Computed values

According to DFT-r2SCAN, KIn2F8 in C2/m has an effective hole mass parallel to b of 2.2 m_0 and a hole effective mass along the a axis of 14 m_0. According to DFT-r2SCAN, tetragonal Mg<sub>3</sub>N<sub>4</sub>Np in I4/mmm has an electron effective mass in the ab plane of 1.6 m_0 and an electron effective mass along c of 35 m_0.